## 4H-silicon
r2SCAN, quasi-harmonic to first order results
c-axis CTE at 300 K (r2SCAN): 2.9 ppm/K
expt.: Si (phase not stated): linear thermal expansion coefficient 2.6 10⁻⁶/K (thermally oxidized Si substrate)

## TbB3O6 (Pbcn)
r2SCAN, quasi-harmonic to first order results
c-axis CTE at 300 K (r2SCAN): 4.7 ppm/K

## chalcopyrite-type BeSiP2
r2SCAN, quasi-harmonic to first order results
c-axis CTE at 300 K (r2SCAN): 4.0 ppm/K

## Ba3GaN3 (P63/m)
r2SCAN, quasi-harmonic to first order results
c-axis CTE at 300 K (r2SCAN): 16.0 ppm/K

## MgNb2O6 (magnesium niobate) (Pbcn)
r2SCAN, quasi-harmonic to first order results
c-axis CTE at 300 K (r2SCAN): 5.8 ppm/K

## SmOF (samarium oxyfluoride) (R-3m)
r2SCAN, quasi-harmonic to first order results
c-axis CTE at 300 K (r2SCAN): 14.1 ppm/K

## LaNbO4 (lanthanum niobate) (P21/c)
r2SCAN, quasi-harmonic to first order results
c-axis CTE at 300 K (r2SCAN): 5.0 ppm/K
expt.: LaNbO4 (monoclinic fergusonite-type, C2/c): linear thermal expansion coefficient 14 10⁻⁶/K (average below the monoclinic-tetragonal transition)